According to r2SCAN on r2SCAN+rVV10 geometries, a surface Co atom (bonded to 7 Si, and to Br of the adsorbate; 0.5 Å below the adsorbate-free surface's top heavy atom; one of 2 alike) beside intact adsorbed TiBr4 on bare CoSi2(111), ending in a Si-Co-Si trilayer (coverage 0.91 per nm²) (remark: partly dissociated, with a bond stretched by over 18%; at best metastable, as a reacted form is lower) has a net Bader charge of the cobalt atom in the ground state of -0.83 e and a Bader atomic charge q(Co) in the core-hole final state, hole charge counted of -0.57 e.
According to r2SCAN on r2SCAN+rVV10 geometries, a surface Co atom (bonded to 9 Co, and to Cl of the adsorbate; 0.1 Å above the adsorbate-free surface's top heavy atom; one of 6 alike) beside the adsorbed product of the step SiH2Cl* → SiH2* + Cl* (earlier: SiH2Cl2 dissociates at its bond to Cl) on bare Co(0001) (coverage 1.19 per nm²) (remark: the product may have lower forms) has a net Bader charge of the cobalt atom in the ground state of 0.14 e, a Bader atomic charge q(Co) in the core-hole final state, hole charge counted of 0.01 e, a ground-state μ_spin(Co) of 1.87 μB and a μ_spin(Co) with the core hole of 0.53 μB.